| Formula | Space group | Case | Functional | Remark | Result |
|---|---|---|---|---|---|
| initially bare Cu(111), after adsorbing 6.1 Cl per nm² | - | 0.66 nm² cell | rev-vdW-DF2//r²SCAN+rVV10 | r2SCAN+rVV10 missed its lab check on level shifts | surface work function 5.44 eV; shift in work function (ΔΦ) caused by the surface modification 0.38 eV |
| single-atom Hf on a suspended graphene sheet with a 4N-substituted divacancy rim | - | adsorption site, 70-atom periodic sheet | r²SCAN+rVV10 | - | E_vac − EF on the atom's side 3.73 eV |
| SiH/Mo(321) | - | surface cell area 1.11 nm² | rev-vdW-DF2 | - | surface work function at 0.9 adsorbates/nm² 4.49 eV; adsorbate Bader charge, averaged over the adlayer, at 0.9 adsorbates/nm² -0.51 e; surface work function at 3.6 adsorbates/nm² 4.66 eV; adsorbate Bader charge, averaged over the adlayer, at 3.6 adsorbates/nm² -0.36 e; surface work function at 5.4 adsorbates/nm² 4.76 eV; adsorbate Bader charge, averaged over the adlayer, at 5.4 adsorbates/nm² -0.31 e |
| pseudomorphic W/V(100) | - | 2-ML overlayer | r²SCAN+rVV10 | the slab's magnetism may be an artefact | workfunction 4.29 eV; shortest distance between the first layer and substrate V atoms 2.62 angstrom; Bader atomic charge averaged over the first layer -0.36 e; absolute Hirshfeld spin moment per atom of the top layer 0.36 μB; d-band centre of the outermost atomic layer, referenced to the Fermi energy 0.17 eV |
| layer of adsorbed N(CH₃)₂ on Mo/Si-terminated tetragonal MoSi₂(110) | - | surface cell area 1.25 nm² | rev-vdW-DF2 | - | surface work function at 0.8 adsorbates/nm² 4.11 eV; adsorbate Bader charge, averaged over the adlayer, at 0.8 adsorbates/nm² -0.35 e; surface work function at 1.6 adsorbates/nm² 3.68 eV; adsorbate Bader charge, averaged over the adlayer, at 1.6 adsorbates/nm² -0.69 e; surface work function at 2.4 adsorbates/nm² 3.53 eV; adsorbate Bader charge, averaged over the adlayer, at 2.4 adsorbates/nm² -0.59 e |
| pseudomorphic Re/Al(110) | - | 1-ML overlayer | r²SCAN+rVV10 | - | workfunction 5.12 eV; shortest distance between the first layer and substrate Al atoms 2.45 angstrom; absolute Hirshfeld spin moment per atom of the top layer 0.00 μB; d-band centre of the outermost atomic layer, referenced to the Fermi energy -0.56 eV |
| bare Ir(111) following nitrogen adsorption, 11.8 × 10¹⁴ cm⁻² N added | - | 0.76 nm² surface cell | r²SCAN+rVV10 | this method missed its lab check on level shifts | surface work function 6.73 eV; shift in work function (ΔΦ) caused by the surface modification 1.08 eV |
| O-covered NiAl(110) at a coverage of 13.0 O atoms/nm², starting from the clean surface | - | 0.92 nm² surface cell | r²SCAN+rVV10 | a rebuilt layer, which a real surface needn't reach; r2SCAN+rVV10's magnetism here may be an artefact; this method missed its lab check on level shifts | surface work function 5.35 eV; shift in work function (ΔΦ) caused by the surface modification 0.48 eV |
| adlayer of atomic Ti on Si/Ti-terminated C54-TiSi2(131) (axes a < b < c) | - | surface cell area 1.11 nm² | rev-vdW-DF2 | lies above a mixture of thinner and denser layers in rev-vdW-DF2 | surface work function at 9.0 adsorbates/nm² 3.92 eV; adsorbate Bader charge, averaged over the adlayer, at 9.0 adsorbates/nm² 0.44 e |
| an adlayer of CHC on Rh(211) | - | 1.07 nm² cell | rev-vdW-DF2 | - | surface work function at 4.7 adsorbates/nm² 4.50 eV; adsorbate Bader charge, averaged over the adlayer, at 4.7 adsorbates/nm² -0.48 e; surface work function at 5.6 adsorbates/nm² 4.41 eV; adsorbate Bader charge, averaged over the adlayer, at 5.6 adsorbates/nm² -0.48 e; surface work function at 6.6 adsorbates/nm² 4.24 eV; adsorbate Bader charge, averaged over the adlayer, at 6.6 adsorbates/nm² -0.47 e |
| MoP | P-6m2 | unsupported (10-10) film with a thickness of 0.84 nm, made, 6 atomic planes, different top and bottom terminations (top: P), ordered array of 9.7 N adatoms per nm² on the upper surface | PBEsol on rescaled r²SCAN geometries | this method missed its lab check on elements' work functions | WF (avg. of top and bottom faces) 4.68 eV |
| CH₃O adlayer on Si-terminated NiSi₂(111) | - | surface cell area 1.15 nm² | rev-vdW-DF2 | the surface itself rearranges; at best metastable in rev-vdW-DF2; may be far too high, as forms that rebuild the surface were set aside | surface work function at 12.2 adsorbates/nm² 2.71 eV; adsorbate Bader charge, averaged over the adlayer, at 12.2 adsorbates/nm² -0.80 e |
| NiSi | Pnma | free-standing 1.84 nm thick (010) film, 11 atomic layers, with 3.5 F atoms/nm² adsorbed in an ordered layer on the top face | r²SCAN | this method missed its lab check on elements' work functions | WF (avg. of top and bottom faces) 5.09 eV |
| NO adlayer on Al-terminated RuAl(100) | - | surface cell area 1.07 nm² | rev-vdW-DF2 | at best metastable in rev-vdW-DF2 | surface work function at 3.7 adsorbates/nm² 4.83 eV; adsorbate Bader charge, averaged over the adlayer, at 3.7 adsorbates/nm² -2.40 e; surface work function at 7.4 adsorbates/nm² 5.58 eV; adsorbate Bader charge, averaged over the adlayer, at 7.4 adsorbates/nm² -2.33 e; surface work function at 8.4 adsorbates/nm² 5.74 eV; adsorbate Bader charge, averaged over the adlayer, at 8.4 adsorbates/nm² -2.33 e |
| Ni₂Si | Pnma | unsupported (001) film with a thickness of 0.35 nm, made, atomic layers: 6, termination: Ni on Si (both surfaces), as-cut outer layer spacing: 0.64 Å | r²SCAN | this method missed its lab check on elements' work functions | WF 4.51 eV |
| initially bare TiN(100), after adsorbing 11.2 O per nm² | - | 0.71 nm² cell | rev-vdW-DF2//r²SCAN+rVV10 | a rebuilt layer, which a real surface needn't reach; the slab may be too thin | surface work function 5.71 eV; shift in work function (ΔΦ) caused by the surface modification 2.52 eV |
| pseudomorphic Zn on Mg(0001) | - | 2 monolayers | r²SCAN+rVV10 | - | workfunction 4.22 eV; shortest distance between the first layer and substrate Mg atoms 2.83 angstrom; absolute Hirshfeld spin moment per atom of the top layer 0.00 μB |
| WSi2 | I4/mmm | free-standing 1.36 nm thick (110) film, 6 atomic layers | RPBE on rescaled r²SCAN geometries | this method missed its lab check on elements' work functions | WF 4.17 eV |
| Si-terminated HfSi(210) (unit cell with b < c < a) with an adsorbed layer of SiH | - | surface cell area 1.07 nm² | rev-vdW-DF2 | - | surface work function at 0.9 adsorbates/nm² 4.60 eV; adsorbate Bader charge, averaged over the adlayer, at 0.9 adsorbates/nm² -0.43 e; surface work function at 3.7 adsorbates/nm² 4.38 eV; adsorbate Bader charge, averaged over the adlayer, at 3.7 adsorbates/nm² -0.23 e; surface work function at 7.5 adsorbates/nm² 4.56 eV; adsorbate Bader charge, averaged over the adlayer, at 7.5 adsorbates/nm² -0.25 e |
| Al | Fm-3m | free-standing 2.99 nm thick (111) film, 13 atomic layers | RPBE on rescaled r²SCAN geometries | this method missed its lab check on elements' work functions | WF 3.96 eV |
| CoSi2 | Fm-3m | free-standing 0.61 nm thick (111) film, 6 atomic layers, both faces Si-terminated and cut 0.77 Å above the next Co layer, with 8.2 O atoms/nm² adsorbed in an ordered layer on the top face | PBEsol on rescaled r²SCAN geometries | this method missed its lab check on elements' work functions | WF (avg. of top and bottom faces) 6.09 eV |
| RhAl | Pm-3m | free-standing 1.16 nm diameter [100] nanowire, 24 atoms per repeat, as Al12Rh12 | RPBE on rescaled r²SCAN geometries | this method missed its lab check on elements' work functions | WF 4.26 eV |
| free-standing defect-free graphene with one Ni adatom, at 4% biaxial tensile strain | - | adsorption site, 72-atom periodic sheet | r²SCAN+rVV10 | - | E_vac − EF on the atom's side 4.24 eV |
| pseudomorphic Re/Pt(110) | - | 2-ML overlayer | r²SCAN+rVV10 | the program warned about an electronic state; the slab's magnetism may be an artefact | workfunction 4.60 eV; shortest distance between the first layer and substrate Pt atoms 2.74 angstrom; Bader atomic charge averaged over the first layer 0.34 e; absolute Hirshfeld spin moment per atom of the top layer 0.02 μB; d-band centre of the outermost atomic layer, referenced to the Fermi energy -0.87 eV |